Within DD-r2SCAN + one-dimensional multiphonon theory with HSE06 coupling, a vacancy–Al defect pair (VZn–AlGa) in InGaZnO4 (P2/m, monoclinic) (with its cations ordered, net spin 1 μB at charge -1 and 0 μB at charge -2) (remark: one charge is never the lowest (negative U); the carrier changes its orbital on the way; such values missed their lab check badly, and real capture can be far faster) is found to have a direct multiphonon electron capture cross-section at 300 K, charge state -1 of 1.7e-19 cm².